DFT results

When the hafnium copper nitride Hf3CuN (Cmcm, orthorhombic) is calculated with r²SCAN, the bulk modulus is 173 GPa.
When the lanthanum chromium nitride La3Cr2N6 (I4/mmm, tetragonal) is calculated with r²SCAN, the lowest plasma frequency of any direction is 0.26 eV, the highest plasma frequency of any direction is 3.27 eV, the plasma frequency along a is 3.27 eV, the plasma frequency along b is 3.27 eV, the plasma frequency along c is 0.26 eV and the root-mean-square Fermi velocity is 3.22 10⁵ m/s.
We ran HSE on the aluminum molybdenum oxide AlMoO3 (P2_1/m, monoclinic) (remark: without scattering by spins) and found that its lattice thermal conductivity along a at 300 K by the Boltzmann equation in HSE06 is 17.81 W/(m K), its lattice thermal conductivity along b at 300 K by the Boltzmann equation in HSE06 is 32.37 W/(m K), its lattice thermal conductivity along c at 300 K by the Boltzmann equation in HSE06 is 14.04 W/(m K), its mean lattice thermal conductivity with one isotope of each element at 300 K by the Boltzmann equation in HSE06 is 22.38 W/(m K) and its lattice thermal conductivity in its best direction at 300 K by the Boltzmann equation in HSE06 is 32.37 W/(m K).
We ran MPB, on r2SCAN with the gap of HSE06 on the mercury cadmium zinc telluride Hg2Cd2ZnTe5 (I-4m2, tetragonal) and found that its least pitch of two waveguides at 1550 nm is 1074 nm.
We ran r2SCAN+U on the calcium manganese oxide Ca3Mn2O7 (Cmc2_1, orthorhombic) (remark: without scattering by spins) and found that its lattice thermal conductivity along a at 300 K by the Boltzmann equation in r2SCAN+U is 4.35 W/(m K), its lattice thermal conductivity along b at 300 K by the Boltzmann equation in r2SCAN+U is 4.64 W/(m K), its lattice thermal conductivity along c at 300 K by the Boltzmann equation in r2SCAN+U is 4.96 W/(m K), its lattice thermal conductivity in its best direction at 300 K by the Boltzmann equation in r2SCAN+U is 4.96 W/(m K) and its mean lattice thermal conductivity with one isotope of each element at 300 K by the Boltzmann equation in r2SCAN+U is 4.66 W/(m K).
We ran r²SCAN on the zinc iron oxide ZnFeO4 (P2/c, monoclinic) and found that its volume is 9.8 Å³ per atom.
We ran Boltzmann equation in r2SCAN on larnite (dicalcium silicate) (temperature: 300) and found that its mean lattice thermal conductivity in r2SCAN at 300 K is 2.88 W/(m K), its lattice thermal conductivity in its worst direction at 300 K by the Boltzmann equation in r2SCAN is 2.58 W/(m K), its ratio of the best direction's lattice thermal conductivity to the worst's at 300 K by the Boltzmann equation in r2SCAN is 1.31, its mean width of the phonons, as a share of their frequency, at 300 K by the Boltzmann equation in r2SCAN is 2.69 % and its share of the lattice thermal conductivity that is tunnelling between modes at 300 K by the Boltzmann equation in r2SCAN is 23.61 %.
When CuHg2AlS4 (I-4) is calculated with B3LYP, the theoretical least direct gap is 1.49 eV, the theoretical band gap with spin-orbit coupling is 1.47 eV, the density is 5.58 g/cm³ and the energy above competing phases is 25 meV/atom.
When Mg5SeS4 (I4/mmm) is calculated with G0W0 with spin-orbit coupling, the theoretical band gap is 4.42 eV.
When Zn2GaO2N (Cmc21) is calculated with DD-r2SCANH with spin-orbit coupling, the excess of the least direct gap over the band gap by DD-r2SCANH is 0.00 eV.
When the platinum telluride Pt2Te3 (R-3m, rhombohedral) is calculated with the Boltzmann equation for a metal (r2SCAN, scaled by Ziman's formula, with PBEsol's spin-orbit correction), the phonon-limited resistivity at 77 K by Ziman's formula in r2SCAN, with any correction for spin-orbit coupling is 6.43 μΩ cm.
When K2LiInF6 (Fm-3m) is calculated with DD-r2SCANH with spin-orbit coupling, the excess of the least direct gap over the band gap by DD-r2SCANH is 0.00 eV.